Calculated properties

## Cs4SnPI3 (P-6m2)
SevenNet-l3i5+D3(BJ) (machine-learned potential) results
formation energy: -1.1 eV/atom